Simulation summary

Ca4Al2N (No. 141) | HSE06 | density of states within about 0.4 eV of the Fermi level: 0.265 states/eV per atom
Hf6CuGa2 (No. 189), v_Ga^0, 27 atoms per supercell | rev-vdW-DF2 | density of states within about 0.4 eV of the Fermi level: 0.982 states/eV per atom
MgSc3N (No. 221), v_N^0, 35 atoms per supercell | PBEsol | density of states within about 0.4 eV of the Fermi level: 0.963 states/eV per atom
Sc2Ir2O7 (No. 227), O_i^0, 44 atoms per supercell | r2SCAN+D3(BJ)-ATM | density of states within about 0.4 eV of the Fermi level: 0.366 states/eV per atom
SrAu2ZnSn (No. 119), v_Zn^0, 25 atoms per supercell | HSE06 | density of states within about 0.4 eV of the Fermi level: 0.404 states/eV per atom
RhCoZnAl (F-43m) | HSE12 | density of states within about 0.4 eV of the Fermi level: 0.241 states/eV per atom
ZrCo2Zn (No. 225), Mn_Co, 1-in-16 replacement | r2SCAN (remark: doubtful) | density of states within about 0.4 eV of the Fermi level: 0.390 states/eV per atom | spin polarisation near the Fermi level: -4.19 % | net spin moment of the cell: 4.382 μB | largest spin moment on one atom: 3.738 μB
GaAl3N2Sb2 (No. 35) | LDA | density of states within about 0.4 eV of the Fermi level: 0.220 states/eV per atom
TaTi2Nb12 (I4/m) | PBEsol | density of states within about 0.4 eV of the Fermi level: 1.429 states/eV per atom | shear modulus (Hill average): 33.94 GPa | Young's modulus (Hill average): 95.59 GPa | elastic constant C11: 229.6 GPa | elastic constant C12: 157.8 GPa | elastic constant C13: 134.0 GPa
Mo2Si3C5 (No. 44) | OFR2 | density of states within about 0.4 eV of the Fermi level: 0.334 states/eV per atom
Zr2PdAu3 (P4mm) | HSE12s | density of states within about 0.4 eV of the Fermi level: 0.301 states/eV per atom
HfTi2VSi8 (No. 1) | r2SCAN+SOC | density of states within about 0.4 eV of the Fermi level: 0.362 states/eV per atom
Ni2In3 (P-3m1) | r2SCAN+rVV10 | density of states within about 0.4 eV of the Fermi level: 0.328 states/eV per atom
Zr2Pt3Si4 (No. 64) | HSE06 | density of states within about 0.4 eV of the Fermi level: 0.261 states/eV per atom
LaPt3B (No. 99), Au_Pt (9-fold site), 5.56% Au substitution | r2SCAN | density of states within about 0.4 eV of the Fermi level: 0.274 states/eV per atom
MgCu6Al (P-6m2), neutral Cu vacancy (site 2 of 2), 24-atom cell | r2SCAN | density of states within about 0.4 eV of the Fermi level: 0.265 states/eV per atom